First-principles data

With HSE, we obtain for an antimony atom occupying an arsenic lattice site (Sb_As) in CuAl3As2Se2 in P-4m2 (1 in 8) (remark: doubtful: it includes the strain energy of another functional's geometry) a substitution energy of 1.1 eV.

With GGA-PBEsol, we obtain for a sodium atom occupying a zinc lattice site (Na_Zn) in ilmenite-type ZnSnO3 (1 in 8) a substitution energy of 1.4 eV.

With r²SCAN, we obtain for a sulfur atom occupying an oxygen lattice site (S_O) (site 1 of 6) in La3LuO6 (lanthanum lutetium oxide) in Pm (1 in 18) (remark: doubtful: two programs disagree under PBEsol) a substitution energy of 2.5 eV.

With PET-OMat-S (machine-learned potential), we obtain for a nitrogen atom occupying a carbon lattice site (N_C) (next to 2 Nb and 2 Si) in NbSi2C3 in Cm (1 in 15) a substitution energy of -1.6 eV.

Calculations on Ag substituting for Ir in IrRhCoAl3 in P4mm (1 in 4) with r²SCAN yield a substitution energy of 2.4 eV.

Calculations on a nitrogen atom occupying an oxygen lattice site (N_O) (site 1 of 2) in Ba2SrO3 (barium strontium oxide) in Fddd (1 in 12) with vdW-DF-cx (remark: doubtful: it includes the strain energy of another functional's geometry) yield a substitution energy of 5.2 eV.

With MACE-MPA-0 (machine-learned potential), we obtain for a rhenium atom occupying a niobium lattice site (Re_Nb) in wolframite-type InNbO4 (1 in 4) a substitution energy of 4.2 eV.

Calculations on Ga substituting for Zn in La2ZnN2 in I4/mmm (1 in 5) with GGA-PBEsol yield a substitution energy of -0.5 eV.

With HSE, we obtain for Pb substituting for Al in LaYAgAl in P4mm (1 in 8) (remark: doubtful: it includes the strain energy of another functional's geometry) a substitution energy of -0.3 eV.

With GGA-PBEsol, we obtain for a tantalum atom occupying a niobium lattice site (Ta_Nb) in NbMoRuC (niobium molybdenum ruthenium carbide) in P-6m2 (1 in 8) a substitution energy of -0.1 eV.

Calculations on a tellurium atom occupying an yttrium lattice site (Te_Y) in scheelite-type YVO4 in I41/a (1 in 4) with HSE yield a substitution energy of 9.1 eV.

Calculations on a hydrogen atom occupying a nitrogen lattice site (H_N) in Al6C3N2 in R-3m (1 in 8) with GGA-PBEsol yield a substitution energy of 4.0 eV.